Calculated properties

Hf₀.₅Zr₀.₅O₂ in the antipolar orthorhombic phase, space group Pbca (No. 61), -2% biaxial strain relative to the polar phase's (001) plane, lowest-energy orientation for this phase, one Hf₁₆Zr₁₆O₆₄ SQS cell; r2SCAN+rVV10 (remark: not checked against measurements); energy difference from the polar Pca2_1 film, E − E_film(Pca2_1) -46.9 meV per formula unit
antipolar orthorhombic (Pbca) Hf0.5Zr0.5O2 with Mg on 3.12% of the cation sites and compensating vacancies on 1.56% of the O sites, clamped to the polar phase's (111) plane at +2% biaxial strain, in its own lowest orientation, one quasi-random Zr16Hf15MgO63 cell; r2SCAN+rVV10 (remark: not checked against measurements); energy difference from the polar Pca2_1 film, E − E_film(Pca2_1) -1.2 meV per formula unit
germanium-doped ZrO₂, antipolar orthorhombic phase (Pbca), dopant concentration 6.25% of cation sites, -1% biaxial strain relative to the polar phase's (001) plane, lowest-energy orientation for this phase, one Zr₃₀Ge₂O₆₄ SQS cell; r2SCAN+rVV10 (remark: not checked against measurements); energy difference from the polar Pca2_1 film, E − E_film(Pca2_1) 6.7 meV per formula unit
Sr-doped monoclinic HfO₂ (P21/c) with Sr on 3.12% of cation sites and charge-compensating vacancies on 1.56% of O sites, -2% biaxial strain relative to the polar phase's (111) plane, lowest-energy orientation for this phase, one Hf₃₁SrO₆₃ SQS cell; HSE06 on r2SCAN+rVV10 geometries (remark: not checked against measurements; the monoclinic phase is strongly distorted); energy difference from the polar Pca2_1 film, E − E_film(Pca2_1) -12.8 meV per formula unit
Ca-doped, O-deficient tetragonal HfO₂ (P42/nmc) with Ca on 3.12% of cation sites and compensating vacancies on 1.56% of O sites, -1% biaxial strain relative to the polar phase's (001) plane, lowest-energy orientation for this phase, one Hf₃₁CaO₆₃ SQS cell; DFT (r2SCAN) (remark: the same calculation in r2SCAN+rVV10 missed its lab check; the tetragonal cell has distorted in this method); energy difference from the polar Pca2_1 film, E − E_film(Pca2_1) 56.0 meV per formula unit
antipolar orthorhombic (Pbca) Hf₀.₅Zr₀.₅O₂ doped with 6.25 cat.% Ga, charge-compensated by oxygen vacancies on 1.56% of the O sites, 0% biaxial strain relative to the polar phase's (111) plane, lowest-energy orientation for this phase, one Hf₁₅Zr₁₅Ga₂O₆₃ SQS cell; HSE06 on r2SCAN+rVV10 geometries (remark: not checked against measurements); energy difference from the polar Pca2_1 film, E − E_film(Pca2_1) 3.7 meV per formula unit
La-doped monoclinic Hf₀.₅Zr₀.₅O₂ (P21/c) with La on 6.25% of cation sites and charge-compensating vacancies on 1.56% of O sites, -3% biaxial strain relative to the polar phase's (001) plane, lowest-energy orientation for this phase, one Hf₁₅Zr₁₅La₂O₆₃ SQS cell; HSE06 on r2SCAN+rVV10 geometries (remark: not checked against measurements); energy difference from the polar Pca2_1 film, E − E_film(Pca2_1) -20.6 meV per formula unit
Pca2₁ HfO₂ with 6.25% Ti on the cation sites, -1% biaxial strain relative to the polar phase's (001) plane, lowest-energy orientation for this phase, one Hf₃₀Ti₂O₆₄ SQS cell; DFT (LDA) (remark: not checked against measurements); energy difference from the polar Pca2_1 film, E − E_film(Pca2_1) 0.0 meV per formula unit
HfO₂ in the tetragonal P42/nmc phase with 6.25% cerium substitution on the cation sublattice, 0% biaxial strain relative to the polar phase's (001) plane, lowest-energy orientation for this phase, one Hf₃₀Ce₂O₆₄ SQS cell; DFT (r2SCAN) (remark: the same calculation in r2SCAN+rVV10 missed its lab check; the tetragonal cell has distorted in this method); energy difference from the polar Pca2_1 film, E − E_film(Pca2_1) 68.1 meV per formula unit
Pca2₁ Hf₀.₅Zr₀.₅O₂ with 6.25% Ce on the cation sites, +3% biaxial strain relative to the polar phase's (111) plane, lowest-energy orientation for this phase, one Hf₁₅Zr₁₅Ce₂O₆₄ SQS cell; DFT (LDA) (remark: not checked against measurements); energy difference from the polar Pca2_1 film, E − E_film(Pca2_1) 0.0 meV per formula unit
titanium-doped ZrO₂, antipolar orthorhombic phase (Pbca), dopant concentration 6.25% of cation sites, +1% biaxial strain relative to the polar phase's (111) plane, lowest-energy orientation for this phase, one Zr₃₀Ti₂O₆₄ SQS cell; DFT (r2SCAN) (remark: not checked against measurements); energy difference from the polar Pca2_1 film, E − E_film(Pca2_1) 8.0 meV per formula unit
monoclinic (P21/c) Hf0.5Zr0.5O2 with Y on 6.25% of the cation sites and compensating vacancies on 1.56% of the O sites, clamped to the polar phase's (001) plane at -1% biaxial strain, in its own lowest orientation, one quasi-random Hf15Zr15Y2O63 cell; DFT (LDA) (remark: not checked against measurements); energy difference from the polar Pca2_1 film, E − E_film(Pca2_1) -18.8 meV per formula unit